When SrMgAg2Zn2 in P-3m1 is calculated with OFR2, the volume per atom is 21.1 A^3/atom.
We ran MACE-MPA-0 (machine-learned potential) on Ga2PSb in R3m (+2.4% biaxial strain in the (0001) plane) (remark: without LO-TO splitting) and found that its ω_max(Γ) is 345 1/cm.
When CdHg6Se7 in R3m is calculated with PET-MAD-S 1.6 (machine-learned potential), the volume per atom is 29.7 A^3/atom.
When CoPt8 in I4/mmm is calculated with WC, the net spin moment is 0.43 μB per atom.
We ran DFT (PBEsol) on Cu2InBSe4 in I-4 and found that its average electron effective mass is 0.08 m_e.
When SrOsIrSe6 in P312 is calculated with PET-OMat-S (machine-learned potential) (remark: doubtful: it relaxed to a cell whose proportions differ from the given one's by over 8%; without LO-TO splitting), the ω_max(Γ) is 225 1/cm.
We ran PET-OMat-S (machine-learned potential) on Cs2Na2STe in P4mm and found that its shear modulus (VRH average) is 9.03 GPa, its Hill Young's modulus EH is 22.88 GPa, its elastic stiffness c11 is 31.71 GPa, its elastic stiffness c12 is 5.44 GPa, its elastic stiffness c13 is 12.13 GPa and its elastic stiffness c33 is 24.44 GPa.
When wurtzite BP in P63mc (+3% uniaxial strain along [11-20]) is calculated with WC, the computed band gap Eg is 0.55 eV. Experimentally, unstrained BP (sphalerite) has a band gap of 2.1 eV (298 K, approximate).
When La3SbTe2 in Immm is calculated with OFR2, the computed band gap Eg is 0.00 eV.
When ScBr2I in Cmcm is calculated with PBE0-1/3, the computed minimum direct band gap is 3.865 eV.
When InAlSb2 in P2/m is calculated with DFT (PBEsol), the shear sound speed (polycrystalline) is 1.432 km s⁻¹ and the θD from the mean sound velocity is 163.1 K.
When Rb6OTe2 in Fm-3m is calculated with r2SCAN+D3(BJ)-ATM, the hole effective mass mh* harmonically averaged over directions is 0.703 m_e.